1. Al in Fm-3m, (311) surface, 6.1 Å film: PBEsol work function φ 4.20 eV; vs experiment: Al (Fm-3m): work function 4.28 eV (clean metal electrode)
2. MgCuAs in P4/nmm, (001) surface, 12.5 Å film: rev-vdW-DF2 work function φ 3.45 eV
3. FeCoSi4 in R-3m, (11-20) surface, 3.8 Å film: PBEsol (remark: doubtful) work function φ 4.83 eV
4. NbS2 in R-3m, sheet, 2 layers: PBE+D3(BJ) work function φ 5.33 eV
5. (001)-oriented TaNb2C3 surface in Immm, 19.0 Å thick: PBE work function φ 3.85 eV
6. HfMoN2 in P-6m2, (11-20) surface, 7.4 Å film: PBEsol work function φ 3.96 eV
7. (110)-oriented B2 LaHg surface, 13.8 Å thick: LDA work function φ 3.42 eV
8. (110)-oriented LiSc2Pt surface in Fm-3m, 4.6 Å thick: PBEsol work function φ 3.49 eV
9. Heusler LiAg2Sn in Fm-3m, (110) surface, 4.6 Å film: PBE work function φ 3.86 eV
10. (10-10)-oriented AuZn surface in P63/mmc, 10.2 Å thick: RPBE work function φ 4.00 eV
11. Si2CGe in R3m, (11-20) surface, 7.0 Å film: PBEsol work function φ 4.72 eV
12. 1T-PtSe2 in P-3m1, sheet, 3 layers: LDA work function φ 5.03 eV
13. galena (PbS), (110) facet, 6.4 Å thick: rSCAN work function φ 4.44 eV; vs experiment: PbS (Fm-3m): work function 4.8 eV
14. (0001)-oriented C40 TaSi2 surface in P6222, 11.0 Å thick: PBEsol work function φ 4.28 eV; vs experiment: TaSi2 (P6222): work function 4.71 eV (298 K)
15. BiSbSeTe2, neutral antisite Te on the Sb sublattice in a sheet, 20-atom simulation cell: PBEsol (remark: doubtful) work function φ 4.52 eV
16. SnSiTe in P4/nmm, sheet, 2 layers: LDA work function φ 5.20 eV
17. As in Cmce, sheet, 2 layers: PBE+D3(BJ) work function φ 4.10 eV; vs experiment: As (R-3m): work function 4.79 eV (photoelectric)
18. (100)-oriented NiFe surface in Pmmn, 6.3 Å thick: LDA work function φ 4.16 eV
19. Nb, (001)-cut slab, thickness: approx. 10 Å: PBEsol work function φ 3.67 eV
20. (110)-oriented PbLi2Sn surface in Fm-3m, 7.4 Å thick: WC work function φ 3.98 eV
21. (0001)-oriented trigonal Te surface, 4.0 Å thick: PBE work function φ 4.14 eV; vs experiment: Te (A8, P3121): work function 4.76 eV (photoelectric)
22. (110)-oriented Heusler MnAu2Al surface, 9.0 Å thick: PBE work function φ 4.62 eV
23. ZrTiC2 in Pmmn, (010) surface, 6.8 Å film: r2SCAN work function φ 4.04 eV
24. Zr3S4Se2, neutral Zr monovacancy (site 2 of 2) in a sheet, 27-atom simulation cell: PBEsol work function φ 6.39 eV
25. (010)-oriented orthorhombic FeB4 surface, 5.3 Å thick: PBEsol (remark: doubtful) work function φ 5.94 eV
26. TiCu, (001)-cut slab, thickness: approx. 12 Å: PBEsol work function φ 3.29 eV
27. NbC, (001)-cut slab, thickness ~9 Å, Mo replacing the outermost Nb atoms: PW91 work function φ 4.19 eV
28. (100)-oriented PtPdGe2 surface in Pmn21, 7.3 Å thick: PBE work function φ 4.59 eV
29. Nb3VS4Se4, 2D sheet: HSE03 (remark: doubtful: this k-mesh is coarse for a metal) work function φ 5.71 eV
30. VCoSi in Pnma, (100) surface, 8.9 Å film: PBEsol work function φ 4.88 eV
31. Zr2IrAuSn2 in R3m, (11-20) surface, 11.3 Å film: r2SCAN+D3(BJ)-ATM work function φ 4.29 eV
32. (110)-oriented Ru2PtNi surface in Pmmm, 4.3 Å thick: optB88-vdW work function φ 5.36 eV